First-principles data

a free-standing (110) film of 4 cation layers cut from tetragonal (P42/nmc) HfO2, indexed on a 3.6 × 3.6 × 5.2 Å cell, with 2 H2O taken up on each face per 26 Å² cell by PBEsol on r²SCAN+rVV10 geometries (remark: the same calculation in r2SCAN+rVV10 missed its lab check) -> surface energy per unit area (mean of both faces, relative to the crystal and free H2O at 0 K) -0.33 J/m^2